First-principles data

formula, functional, remark, result
Pbam PbZrO3(011) with a P3_121 GeO2(10-10) overlayer, r2SCAN+rVV10, -, interfacial work of separation 1.92 J/m^2; shortest interatomic distance across the interface 1.72 Å; interface dipole 1.07 eV
"a-HfSiO4 with a largely disordered PdY overlayer, interfacial oxygen 7 nm⁻²", DFT-r2SCAN, a learned potential made the glass; this method failed its lab check, effective work function 3.818 eV
a-Zr0.9Be0.1O1.9/GaN heterojunction, r2SCAN with hybrid band edges, a learned potential made the glass, valence band offset (GaN relative to Zr0.9Be0.1O1.9) 1.001 eV
Al3Sc(111) on SrHfO3(001) (orthorhombic perovskite structure), r2SCAN+rVV10 with HSE06 band edges, -, electron Schottky barrier 1.40 eV
"Zr3Si2 on top of Si(111), with B segregated at the interface", DFT-r2SCAN, -, interfacial energy per unit area (γ_int) 0.71 J/m^2
Cu(111)/LiF(001) interface, r2SCAN+rVV10 with HSE06 band edges, -, electron Schottky barrier 6.80 eV
Tc3Pt on amorphous ZrO2, r2SCAN with HSE06 band edges, a learned potential made the glass; doubtful, hole Schottky barrier 3.458 eV
a-ScYO3/1L WSe2 heterojunction, r2SCAN with hybrid band edges, a learned potential made the glass; this method failed its lab check, conduction band offset (ScYO3 relative to WSe2) 2.62 eV; valence band offset (WSe2 relative to ScYO3) 1.496 eV